r²SCAN+D3(BJ) run on Pt6SeS5Te6 in P31m finished: average volume per atom = 21 Å³ per atom